polar orthorhombic (Pca21) Hf0.5Zr0.5O2 with Al on 12.5% of the cation sites and compensating vacancies on 3.12% of the O sites, stress-free, one quasi-random Hf14Zr14Al4O62 cell | r2SCAN+rVV10 (remark: the polar phase is strongly distorted; a more distorted form of the stress-free polar phase is lower; linear only in small fields) | mean static permittivity (at fixed strain) 30.8 | static permittivity along the long axis a (at fixed strain) 20.5 | static permittivity along b (at fixed strain) 27.2 | static permittivity along the polar axis c (at fixed strain) 44.7
polar orthorhombic (Pca21) Hf0.5Zr0.5O2 with Ti on 6.25% of the cation sites, (001) film, +1% biaxial strain, one Hf15Zr15Ti2O64 SQS | PBEsol (remark: not checked against measurements) | mean static permittivity (at fixed strain) 28.1 | static permittivity normal to the film (at fixed strain) 28.8 | mean optical permittivity 5.45 | static permittivity along the long axis a (at fixed strain) 23.8 | static permittivity along b (at fixed strain) 31.5 | static permittivity along the polar axis c (at fixed strain) 28.8
tetragonal (P42/nmc) Hf0.5Zr0.5O2 with La on 3.12% of the cation sites, Al on 3.12% of the cation sites and compensating vacancies on 1.56% of the O sites, stress-free, one quasi-random Hf15Zr15LaAlO63 cell | r2SCAN+rVV10 (remark: this method missed its lab check; the tetragonal cell is distorted, and is tetragonal only on average; the cell is held, and may deform if free) | mean static permittivity (at fixed strain) 35.6 | lowest principal static permittivity (at fixed strain) 26.2 | middle principal static permittivity (at fixed strain) 30.9 | highest principal static permittivity (at fixed strain) 49.8
Al-doped monoclinic ZrO2 (P21/c) with Al on 6.25% of cation sites and charge-compensating vacancies on 1.56% of O sites, cell and ions relaxed to zero stress, single Zr30Al2O63 SQS cell | LDA | mean static permittivity (at fixed strain) 18.9 | lowest principal static permittivity (at fixed strain) 15.9 | middle principal static permittivity (at fixed strain) 19.5 | highest principal static permittivity (at fixed strain) 21.3
anatase TiO2 supercell of 16 formula units with 1 Ca substituting for Ti and 2 F for O, stress-free P-4m2 cell, most stable atomic arrangement found, axes from the ideal anatase lattice (a ≤ b), evaluated for a single domain at 0 K with strain clamped | PBEsol (remark: the same calculation in r2SCAN+rVV10 missed its lab check) | mean static permittivity 43.7 | static permittivity along a 52.5 | static permittivity along b 52.5 | static permittivity along c 26.1
polar orthorhombic Hf0.5Zr0.5O2 (space group Pca2₁), (101) film, -2% biaxial strain, one Hf16Zr16O64 SQS | r2SCAN+rVV10 (remark: not checked against measurements) | mean static permittivity (at fixed strain) 21.8 | static permittivity normal to the film (at fixed strain) 22.6 | mean optical permittivity 4.91 | static permittivity along the long axis a (at fixed strain) 19.5 | static permittivity along b (at fixed strain) 22.3 | static permittivity along the polar axis c (at fixed strain) 23.6
polar orthorhombic (Pca21) Hf0.25Zr0.75O2 with Sc on 6.25% of the cation sites and compensating vacancies on 1.56% of the O sites, stress-free, one quasi-random Zr23Hf7Sc2O63 cell | r2SCAN | mean static permittivity (at fixed strain) 24.6 | static permittivity along the long axis a (at fixed strain) 21.1 | static permittivity along b (at fixed strain) 26.0 | static permittivity along the polar axis c (at fixed strain) 26.7
tetragonal (P42/nmc) ZrO2 co-doped with 6.25 at.% Al and 3.12 at.% W (cation basis), cell and ions relaxed to zero stress, single Zr29Al2WO64 SQS cell | LDA (remark: the same calculation in r2SCAN+rVV10 missed its lab check; the tetragonal cell is distorted, and is tetragonal only on average) | mean static permittivity (at fixed strain) 39.1 | lowest principal static permittivity (at fixed strain) 20.1 | middle principal static permittivity (at fixed strain) 44.6 | highest principal static permittivity (at fixed strain) 52.6
monoclinic P21/c Hf0.5Zr0.5O2 doped with 6.25% Si on the cation sites, εxx = εyy = -1% referred to the polar phase's (001) plane, this phase's own lowest-energy orientation, one SQS realization, Hf15Zr15Si2O64 | LDA (remark: not checked against measurements; the monoclinic phase is strongly distorted) | mean static permittivity (at fixed strain) 18.4 | static permittivity normal to the film (at fixed strain, with its long axis along the film's normal and its twofold axis in the film's plane) 16.6 | mean optical permittivity 5.04 | lowest principal static permittivity (at fixed strain) 16.2 | middle principal static permittivity (at fixed strain) 17.5 | highest principal static permittivity (at fixed strain) 21.5
polar orthorhombic (Pca21) Hf0.5Zr0.5O2 with In on 18.8% of the cation sites and compensating vacancies on 4.69% of the O sites, stress-free, one quasi-random Hf13Zr13In6O61 cell | LDA (remark: the polar phase is strongly distorted; a more distorted form of the stress-free polar phase is lower) | mean static permittivity (at fixed strain) 26.4 | static permittivity along the long axis a (at fixed strain) 22.9 | static permittivity along b (at fixed strain) 26.2 | static permittivity along the polar axis c (at fixed strain) 30.0
orthorhombic Pca2_1 HfO2 with La and Gd on 6.25% and 6.25% of the cation sites and compensating V_O on 3.12% of the O sites, cell and ions relaxed to zero stress, single Hf28La2Gd2O62 SQS cell | r2SCAN+rVV10 | mean static permittivity (at fixed strain) 23.3 | static permittivity along the long axis a (at fixed strain) 19.8 | static permittivity along b (at fixed strain) 23.5 | static permittivity along the polar axis c (at fixed strain) 26.4
monoclinic (P21/c) HfO2 in which Zr takes 25% of the metal sites by successively filling neighbouring metal planes normal to the a axis of the polar structure, no external stress, supercell composition Hf24Zr8O64 | HSE06 | mean static permittivity (at fixed strain) 17.5 | lowest principal static permittivity (at fixed strain) 14.7 | middle principal static permittivity (at fixed strain) 18.0 | highest principal static permittivity (at fixed strain) 19.8
Ca-doped monoclinic HfO2 (P21/c) with Ca on 6.25% of cation sites and charge-compensating vacancies on 3.12% of O sites, cell and ions relaxed to zero stress, single Hf30Ca2O62 SQS cell | r2SCAN | mean static permittivity (at fixed strain) 17.3 | lowest principal static permittivity (at fixed strain) 14.8 | middle principal static permittivity (at fixed strain) 18.0 | highest principal static permittivity (at fixed strain) 19.1
rutile TiO2 with 1 Ti replaced by Ba and 2 O by F in a supercell of 16 formula units, energetically most favorable arrangement found, no external stress, P1 space group, axes of the rutile parent cell with a ≤ b, single-domain fixed-cell response at 0 K | PBEsol (remark: the same calculation in r2SCAN+rVV10 missed its lab check; the rutile cell is partly reconstructed; the rutile cell can't hold a distortion that may lower it; the cell is polar, so this may be a frozen ferroelectric's response; undoped rutile TiO2 comes out much too soft) | mean static permittivity 112 | static permittivity along a 82.9 | static permittivity along b 67.3 | static permittivity along c 186
polar Pca2₁ phase of HfO2 with 3.12 cat.% Ca and compensating vacancies on 1.56% of O sites, (111) film, -1% biaxial strain, one Hf31CaO63 SQS | r2SCAN (remark: not checked against measurements) | mean static permittivity (at fixed strain) 20.9 | static permittivity normal to the film (at fixed strain) 22.1 | mean optical permittivity 4.65 | static permittivity along the long axis a (at fixed strain) 18.7 | static permittivity along b (at fixed strain) 22.2 | static permittivity along the polar axis c (at fixed strain) 21.9
perovskite SrTiO3 with 6 Sn for Ti in 8 formula units, one quasi-random cell, stress-free, space group P21, pseudocubic axes a ≤ b ≤ c, single domain at 0 K and fixed strain | LDA (remark: the same calculation in r2SCAN+rVV10 missed its lab check; omits the quantum motion that keeps real SrTiO3 non-polar) | mean static permittivity 23.5 | static permittivity along a 23.3 | static permittivity along b 25.4 | static permittivity along c 21.7
perovskite-phase SrTiO3 with 2 gallium substituted for titanium and 1 oxygen vacancy for every 8 formula units, stress-free Pm cell, most stable ordering found, pseudocubic frame with a ≤ b ≤ c, single-domain state at 0 K, strain held fixed | PBEsol (remark: the same calculation in r2SCAN+rVV10 missed its lab check; a very soft mode makes the permittivity uncertain along one axis; functionals disagree over twofold along one direction; the cell is polar, so this may be a frozen ferroelectric's response; its symmetry isn't settled; omits the quantum motion that keeps real SrTiO3 non-polar) | mean static permittivity 1430 | static permittivity along a 134 | static permittivity along b 155 | static permittivity along c 3990
monoclinic (P21/c) HfO2 with Ba on 3.12% of the cation sites and compensating vacancies on 1.56% of the O sites, clamped to the polar phase's (001) plane at +3% biaxial strain, in its own lowest orientation, one quasi-random Hf31BaO63 cell | r2SCAN+rVV10 (remark: not checked against measurements) | mean static permittivity (at fixed strain) 18.1 | static permittivity normal to the film (at fixed strain, with its long axis in the film's plane and its twofold axis in the film's plane) 19.5 | mean optical permittivity 4.54 | lowest principal static permittivity (at fixed strain) 15.4 | middle principal static permittivity (at fixed strain) 19.0 | highest principal static permittivity (at fixed strain) 19.8
monoclinic (P21/c) ZrO2 with Mg on 3.12% of the cation sites and compensating vacancies on 1.56% of the O sites, clamped to the polar phase's (001) plane at +3% biaxial strain, in its own lowest orientation, one quasi-random Zr31MgO63 cell | r2SCAN+rVV10 (remark: not checked against measurements) | mean static permittivity (at fixed strain) 19.7 | static permittivity normal to the film (at fixed strain, with its long axis in the film's plane and its twofold axis in the film's plane) 21.3 | mean optical permittivity 4.79 | lowest principal static permittivity (at fixed strain) 16.9 | middle principal static permittivity (at fixed strain) 20.7 | highest principal static permittivity (at fixed strain) 21.4
anatase TiO2 with 2 Te for Ti in 8 formula units, one quasi-random cell, stress-free, space group P-1, the ideal anatase cell's axes a ≤ b, single domain at 0 K and fixed strain | LDA (remark: the same calculation in r2SCAN+rVV10 missed its lab check) | mean static permittivity 40.3 | static permittivity along a 25.1 | static permittivity along b 54.2 | static permittivity along c 41.5
La- and Nb-codoped o-Hf0.5Zr0.5O2 (Pca2₁), La at 12.5% and Nb at 12.5% of the cation sublattice, cell and ions relaxed to zero stress, single Hf12Zr12La4Nb4O64 SQS cell | PBEsol (remark: linear only in small fields) | mean static permittivity (at fixed strain) 35.8 | static permittivity along the long axis a (at fixed strain) 25.2 | static permittivity along b (at fixed strain) 33.5 | static permittivity along the polar axis c (at fixed strain) 48.5
monoclinic (P21/c) Hf0.5Zr0.5O2 with La on 12.5% of the cation sites, Ge on 6.25% of the cation sites and compensating vacancies on 3.12% of the O sites, stress-free, one quasi-random Hf13Zr13La4Ge2O62 cell | r2SCAN | mean static permittivity (at fixed strain) 20.7 | lowest principal static permittivity (at fixed strain) 17.7 | middle principal static permittivity (at fixed strain) 21.8 | highest principal static permittivity (at fixed strain) 22.6
TiO2 in the rutile structure, (100) film clamped to the lattice of IrO2, space group Pnn2, the ideal rutile cell's axes, single domain at 0 K and fixed strain | LDA (remark: the same calculation in r2SCAN+rVV10 missed its lab check; the cell is polar, so this may be a frozen ferroelectric's response; undoped rutile TiO2 comes out much too soft) | mean static permittivity 67.5 | static permittivity normal to the film 79.9 | static permittivity along a 79.9 | static permittivity along b 75.7 | static permittivity along c 47.0
perovskite SrTiO3:Zr (1 Zr_Ti per 4 f.u.), stress-free, space group P1, pseudocubic axes a ≤ b ≤ c, single domain at 0 K and fixed strain | LDA (remark: the same calculation in r2SCAN+rVV10 missed its lab check; the cell is polar, so this may be a frozen ferroelectric's response; omits the quantum motion that keeps real SrTiO3 non-polar) | mean static permittivity 195 | static permittivity along a 339 | static permittivity along b 190 | static permittivity along c 54.8
P42/nmc-phase ZrO2 whose cation sites are 3.12% Be and whose O sites are 1.56% vacant, the vacancies compensating the dopant, εxx = εyy = -2% referred to the polar phase's (001) plane, this phase's own lowest-energy orientation, one SQS realization, Zr31BeO63 | LDA (remark: the same calculation in r2SCAN+rVV10 missed its lab check) | mean static permittivity (at fixed strain) 34.3 | static permittivity normal to the film (at fixed strain, with its fourfold axis in the film's plane) 42.1 | lowest principal static permittivity (at fixed strain) 21.7 | middle principal static permittivity (at fixed strain) 38.2 | highest principal static permittivity (at fixed strain) 43.0
P21/c monoclinic phase of ZrO2 with Y dopants on 6.25% of cation sites and Ta co-dopants on 6.25%, εxx = εyy = -2% referred to the polar phase's (001) plane, this phase's own lowest-energy orientation, one SQS realization, Zr28Y2Ta2O64 | r2SCAN (remark: not checked against measurements) | mean static permittivity (at fixed strain) 19.4 | static permittivity normal to the film (at fixed strain, with its long axis along the film's normal and its twofold axis in the film's plane) 16.3 | mean optical permittivity 4.87 | lowest principal static permittivity (at fixed strain) 16.1 | middle principal static permittivity (at fixed strain) 20.8 | highest principal static permittivity (at fixed strain) 21.5
Lu-doped monoclinic Hf0.5Zr0.5O2 (P21/c) with Lu on 6.25% of cation sites and charge-compensating vacancies on 1.56% of O sites, cell and ions relaxed to zero stress, single Hf15Zr15Lu2O63 SQS cell | PBEsol | mean static permittivity (at fixed strain) 19.1 | lowest principal static permittivity (at fixed strain) 16.0 | middle principal static permittivity (at fixed strain) 19.9 | highest principal static permittivity (at fixed strain) 21.4
cation–anion co-doped tetragonal ZrO2 (P42/nmc) with Sc on 3.12% of cation sites and F on 1.56% of anion sites, cell and ions relaxed to zero stress, single Zr31ScO63F SQS cell | r2SCAN+rVV10 (remark: this method missed its lab check) | mean static permittivity (at fixed strain) 50.0 | lowest principal static permittivity (at fixed strain) 18.3 | middle principal static permittivity (at fixed strain) 63.4 | highest principal static permittivity (at fixed strain) 68.3
t-ZrO2 (P42/nmc), in-plane cell vectors of the polar phase's (101) plane scaled by +2% biaxial strain, own orientation of lowest energy | r2SCAN (remark: the same calculation in r2SCAN+rVV10 missed its lab check) | mean static permittivity (at fixed strain) 50.0 | static permittivity normal to the film (at fixed strain, with its fourfold axis at about 45° to the film's normal) 40.7 | lowest principal static permittivity (at fixed strain) 17.4 | middle principal static permittivity (at fixed strain) 63.6 | highest principal static permittivity (at fixed strain) 68.9
Si- and Sn-codoped o-HfO2 (Pca2₁), Si at 3.12% and Sn at 3.12% of the cation sublattice, cell and ions relaxed to zero stress, single Hf30SiSnO64 SQS cell | r2SCAN | mean static permittivity (at fixed strain) 22.9 | static permittivity along the long axis a (at fixed strain) 19.1 | static permittivity along b (at fixed strain) 25.5 | static permittivity along the polar axis c (at fixed strain) 24.2
monoclinic P21/c HfO2 doped with 6.25% Si on the cation sites, εxx = εyy = -2% referred to the polar phase's (001) plane, this phase's own lowest-energy orientation, one SQS realization, Hf30Si2O64 | r2SCAN (remark: not checked against measurements) | mean static permittivity (at fixed strain) 17.2 | static permittivity normal to the film (at fixed strain, with its long axis along the film's normal and its twofold axis in the film's plane) 14.9 | mean optical permittivity 4.51 | lowest principal static permittivity (at fixed strain) 14.5 | middle principal static permittivity (at fixed strain) 18.4 | highest principal static permittivity (at fixed strain) 18.6
dual cation-doped m-HfO2 (P21/c) with Gd on 6.25% and Si on 3.12% of cation sites and charge-compensating vacancies on 1.56% of O sites, cell and ions relaxed to zero stress, single Hf29Gd2SiO63 SQS cell | r2SCAN | mean static permittivity (at fixed strain) 17.8 | lowest principal static permittivity (at fixed strain) 15.1 | middle principal static permittivity (at fixed strain) 17.8 | highest principal static permittivity (at fixed strain) 20.4